DFT results

[r²SCAN+rVV10] p(2×2)-O/Ir(111) (0.25 ML, fcc hollow), surface Ir atom (bonded to 9 Ir, and to Ga of the adsorbate; 1.2 Å below the adsorbate-free surface's top heavy atom; one of 2 alike) beside reacted GaEt3 (split into C2H5Ga (on Ir and O), C2H5 (on O) and C2H5 (on Ir)), coverage 0.98 × 10¹⁴ cm⁻² (remark: other products may be lower): shortest bond length Ir-Ir = 2.64 Å, longest bond length Ir-Ir = 2.78 Å, bond length Ir-Ga (to the adsorbate) = 2.53 Å